H_i in a-In-Ga-Sn-O (In:Ga:Sn = 4:1:1), S1 (155-atom structural model) by DD-PBE0 + transition-state theory with r²SCAN prefactors (remark: a learned potential made the glass; the activation energy is too high, to judge by measurements on In-Ga-Zn oxides) => log D0 (base 10, D0 in cm²/s) from the Arrhenius relation D = D0 exp(-Ea/kT), q = +1, 100 to 400 °C -1.7
interstitial H in amorphous Ga-Zn oxide (Ga:Zn = 1:5), 150-atom sample no. 6 by HSE06 + transition-state theory with r²SCAN prefactors (remark: a learned potential made the glass; the activation energy is too high, to judge by measurements) => log D0 (base 10, D0 in cm²/s) from the Arrhenius relation D = D0 exp(-Ea/kT), q = +1, 100 to 400 °C -1.8